{"formula": "Al3Cu8Ru", "sg": "P3m1, no. 156", "case": "Al(Cu)^0 defect (site 2 of 8), 36 atoms per supercell", "xc": "BEEF-vdW", "density of states within about 0.4 eV of the Fermi energy [states/eV per atom]": 0.386}
{"formula": "Hf5Ge3", "sg": "P6_3/mcm, no. 193", "case": "Au(Hf) defect (15-fold site), 1-in-20 replacement", "xc": "r2SCAN+SOC", "density of states within about 0.4 eV of the Fermi energy [states/eV per atom]": 0.470}
{"formula": "V2Pd3", "sg": "I4/mmm", "case": "Pt substituting for Pd (next to 4 Pd and 8 V), 1 in 15", "xc": "AM05", "density of states within about 0.4 eV of the Fermi energy [states/eV per atom]": 0.989}
{"formula": "RuRh7Pt4", "sg": "P-3m1", "case": "Au substituting for Rh (site 4 of 4), 14.3% Au", "xc": "r2SCAN+SOC", "density of states within about 0.4 eV of the Fermi energy [states/eV per atom]": 1.291}
{"formula": "SnCd3S4", "sg": "P4/mmm, no. 123", "xc": "optB88-vdW", "density of states within about 0.4 eV of the Fermi energy [states/eV per atom]": 0.126}
{"formula": "Zn8RhMg3", "sg": "Cm, no. 8", "case": "v(Zn)^0 defect (site 2 of 4), 36 atoms per supercell", "xc": "DFT (r2SCAN)", "density of states within about 0.4 eV of the Fermi energy [states/eV per atom]": 0.226}
{"formula": "SnGa3Au4Ba2", "sg": "C222, no. 21", "case": "In(Au) defect (site 2 of 3), 1-in-12 replacement", "xc": "hybrid DFT (HSE06)", "density of states within about 0.4 eV of the Fermi energy [states/eV per atom]": 0.406}
{"formula": "Sc6SiS5", "sg": "C2/m, no. 12", "case": "Ge(Si) defect, 1-in-4 replacement", "xc": "DFT (PBEsol)", "density of states within about 0.4 eV of the Fermi energy [states/eV per atom]": 0.429}
{"formula": "NbTa4VC6", "sg": "P3m1, no. 156", "case": "Va(Ta)^0 defect (site 1 of 4), 48 atoms per supercell", "xc": "DFT-LDA", "density of states within about 0.4 eV of the Fermi energy [states/eV per atom]": 0.349}
{"formula": "ScIrCoB2", "sg": "I-4m2", "xc": "DFT-LDA", "density of states within about 0.4 eV of the Fermi energy [states/eV per atom]": 0.483}
{"formula": "NbVO4", "sg": "P2/c, no. 13", "xc": "DFT-LDA", "density of states within about 0.4 eV of the Fermi energy [states/eV per atom]": 0.517, "spin polarization near the Fermi level [%]": 96.29, "maximum local spin moment [μ_B]": 1.684}
{"formula": "Zr7HfN8", "sg": "P-6m2, no. 187", "case": "C(N) defect (site 2 of 4), doped with 12.5% carbon", "xc": "DFT (r2SCAN)", "density of states within about 0.4 eV of the Fermi energy [states/eV per atom]": 0.249}
{"formula": "MoTi2Si2", "sg": "P4/mbm, no. 127", "xc": "DFT (PBEsol)", "density of states within about 0.4 eV of the Fermi energy [states/eV per atom]": 0.503}
{"formula": "Bi₃Se₄", "sg": "R3̄m, rhombohedral", "case": "aluminum at the bismuth position (site 2 of 2), 1 in 12", "xc": "rev-vdW-DF2", "density of states within about 0.4 eV of the Fermi energy [states/eV per atom]": 0.435}
{"formula": "Cu2NiSc3", "sg": "Cmmm, no. 65", "xc": "DFT (PBEsol)", "density of states within about 0.4 eV of the Fermi energy [states/eV per atom]": 0.731}
{"formula": "TaZr2Ge2", "sg": "P4/mbm, no. 127", "case": "Ge(Zr)^0 defect, 40 atoms per supercell", "xc": "DFT (PBEsol)", "density of states within about 0.4 eV of the Fermi energy [states/eV per atom]": 0.499}
{"formula": "ZnRh3La2", "sg": "R-3m, no. 166", "xc": "hybrid DFT (HSE06)", "density of states within about 0.4 eV of the Fermi energy [states/eV per atom]": 0.364}
{"formula": "Ga11Co8Ca4Ge", "sg": "Imm2, no. 44", "xc": "DFT (PBEsol)", "density of states within about 0.4 eV of the Fermi energy [states/eV per atom]": 0.656}
{"formula": "W2Nb2S5Se3", "sg": "P1, no. 1", "case": "As(Se) defect (site 3 of 3), 1-in-6 replacement", "xc": "GFN1-xTB (tight binding)", "density of states within about 0.4 eV of the Fermi energy [states/eV per atom]": 0.697}
{"formula": "Y3Au2Al3", "sg": "P-62m", "case": "Pt substituting for Au, 25% Pt", "xc": "PBEsol+SOC", "density of states within about 0.4 eV of the Fermi energy [states/eV per atom]": 0.662}
{"formula": "Sn2CuPt9", "sg": "P4/mmm, no. 123", "case": "O(i)^0 defect, 24 atoms per supercell", "xc": "hybrid DFT (HSE06)", "density of states within about 0.4 eV of the Fermi energy [states/eV per atom]": 0.486}
{"formula": "Rh4CaAs3", "sg": "P4/mmm, no. 123", "case": "P(As) defect (8-fold site), 1-in-12 replacement", "xc": "DFT (PBEsol)", "density of states within about 0.4 eV of the Fermi energy [states/eV per atom]": 0.448}
{"formula": "GaAgLa4", "sg": "P4/mcc, no. 124", "xc": "DFT (r2SCAN)", "density of states within about 0.4 eV of the Fermi energy [states/eV per atom]": 1.236}
{"formula": "AuPt5Ca6", "sg": "Immm, no. 71", "xc": "DFT (r2SCAN)", "density of states within about 0.4 eV of the Fermi energy [states/eV per atom]": 0.211}